Simulation summary

Compound  Space group  System  Theory  Remark  Result
AgBa₂O₆Sb  I4/m, #87  +2.4% [001] uniaxial strain  GGA-PBEsol  -  mean atomic volume 14.6 Å³ per atom
As₂BaMnO₂SrZn₂  I4mm, #107  biaxially strained by +0.5% in the (001) plane  BEEF-vdW  doubtful: the average over energy may be far from the value at the Fermi level itself, and can even change the other way  N(E) within ~0.2 eV of E_F 0.183 states/eV per atom; spin polarisation near the Fermi level -49.99 %
Ag₂MgPd₄Zn  P4/mmm, #123  -  r²SCAN+SOC  -  heat of formation -0.41 eV atom⁻¹
Au₃C₆N₆NaPd  P312, #149  -  GGA-PBEsol  -  heat of formation 0.38 eV atom⁻¹